First-principles data

compound; symmetry; method; result
Os3ScB4; #63; a learned potential, Reuss's bound at 300 K, on a structure that the potential relaxed and DFT didn't; KR (300 K, MLIP) 290.2 GPa
MgZnSnO4; Imma; HSE06 hybrid DFT; formation energy per atom -1.98 eV atom⁻¹